DFT results

r2SCAN with semicore states gives an O atom (bonded to 1 In, 2 Ga and 1 Zn at 1.83 to 2.45 Å) in amorphous InGaZnO4 (defect-free, quenched sample 7) (remark: such values missed their lab check; a learned potential made the glass; the sign means little, as η is near 1) a ¹⁷O C_Q of 4.33 MHz.